Calculated properties

| formula | case | theory | remark | result |
|---|---|---|---|---|
| O_i defect in amorphous In-Ga-Zn oxide, cation ratio In:Ga:Zn = 3:2:1 | charge -2, as an oxide ion, with O bonded to Ga at 1.80 Å, In at 2.11 Å, In at 2.55 Å | r²SCAN | a learned potential made the glass | highest harmonic vibrational frequency of the defect atoms (host fixed) 627 cm-1; Bader partial charge on that oxygen -1.26 e |
| substitutional fluorine impurity (F_O) in low-density (4.75 g cm⁻³) amorphous InGaZnO₄ | charge -1, as a fluoride ion, with two electrons trapped near it, with F bonded to Ga at 1.89 Å, Zn at 2.44 Å, In at 2.60 Å | r²SCAN | a learned potential made the glass; in a larger cell the conduction band may take its electrons | highest harmonic vibrational frequency of the defect atoms (host fixed) 406 cm-1; Bader partial charge on that fluorine -0.81 e |
| one excess H2O in molecular or dissociated (2 OH) form in a-InGaZnO (In/Ga/Zn = 2/1/1) | charge 0, as two hydroxyls, with O bonded to In at 2.14 Å, In at 2.14 Å, and O bonded to Zn at 2.06 Å, In at 2.12 Å | r²SCAN | a learned potential made the glass | highest harmonic vibrational frequency of the defect atoms (host fixed) 3597 cm-1; ⟨q_Bader⟩ of those O atoms -1.28 e |
| one excess H2O in molecular or dissociated (2 OH) form in a-InGaZnO (In/Ga/Zn = 1/3/2) | charge 0, as two hydroxyls, with O bonded to Ga at 1.94 Å, In at 2.32 Å, and O bonded to Ga at 1.89 Å, In at 2.17 Å | r²SCAN | a learned potential made the glass | highest harmonic vibrational frequency of the defect atoms (host fixed) 3518 cm-1; ⟨q_Bader⟩ of those O atoms -1.29 e |
| F_i defect in amorphous In-Ga-Zn oxide, cation ratio In:Ga:Zn = 1:4:1 | charge -1, as a fluoride ion, with F bonded to Ga at 1.84 Å, Zn at 2.44 Å | r²SCAN | a learned potential made the glass | highest harmonic vibrational frequency of the defect atoms (host fixed) 495 cm-1; Bader partial charge on that fluorine -0.80 e |
| F_i defect in amorphous In-Ga-Zn oxide, cation ratio In:Ga:Zn = 1:3:6 | charge -1, as a fluoride ion, with F bonded to Ga at 1.95 Å, Zn at 2.21 Å, Zn at 2.33 Å | r²SCAN | a learned potential made the glass | highest harmonic vibrational frequency of the defect atoms (host fixed) 378 cm-1; Bader partial charge on that fluorine -0.80 e |
| O_i defect in amorphous In-Ga-Zn oxide, cation ratio In:Ga:Zn = 1:1:2 | charge -2, as an oxide ion, with O bonded to Zn at 1.95 Å, Zn at 2.01 Å, Zn at 2.03 Å, Zn at 2.22 Å | r²SCAN | a learned potential made the glass | highest harmonic vibrational frequency of the defect atoms (host fixed) 492 cm-1; Bader partial charge on that oxygen -1.30 e |
| O-site N dopant in a-Ga₂O₃ | charge -1, as a nitride ion, with N bonded to Ga at 1.81 Å, Ga at 1.85 Å, Ga at 1.88 Å | r²SCAN | a learned potential made the glass | highest harmonic vibrational frequency of the defect atoms (host fixed) 872 cm-1; Bader partial charge on that nitrogen -1.65 e |
| F_i defect in amorphous In-Ga-Zn oxide, cation ratio In:Ga:Zn = 5:1:6 | charge -1, as a fluoride ion, with F bonded to Zn at 2.07 Å, Zn at 2.11 Å, In at 2.20 Å | r²SCAN | a learned potential made the glass | highest harmonic vibrational frequency of the defect atoms (host fixed) 366 cm-1; Bader partial charge on that fluorine -0.80 e |
| Cl occupying the oxygen site in amorphous 3:1:1 In-Ga-Zn oxide | charge -1, as a chloride ion, with two electrons trapped near it, with Cl bonded to Ga at 2.37 Å, Ga at 2.49 Å, In at 2.76 Å | r²SCAN | a learned potential made the glass; in a larger cell the conduction band may take its electrons | highest harmonic vibrational frequency of the defect atoms (host fixed) 241 cm-1; Bader partial charge on that chlorine -0.67 e |
| O_i in a-In-Zn-O (In:Zn = 2:1) | charge -2, as an oxide ion, with O bonded to Zn at 1.91 Å, In at 2.12 Å, In at 2.13 Å, In at 2.30 Å | r²SCAN | a learned potential made the glass | highest harmonic vibrational frequency of the defect atoms (host fixed) 646 cm-1; Bader partial charge on that oxygen -1.28 e |
| Cl on O's site in amorphous In-Ga-Zn oxide (In:Ga:Zn = 2:2:1) | charge -1, as a chloride ion, with two electrons trapped near it, with Cl bonded to Ga at 2.29 Å, In at 2.67 Å, Ga at 2.70 Å | r²SCAN | a learned potential made the glass; in a larger cell the conduction band may take its electrons | highest harmonic vibrational frequency of the defect atoms (host fixed) 280 cm-1; Bader partial charge on that chlorine -0.68 e |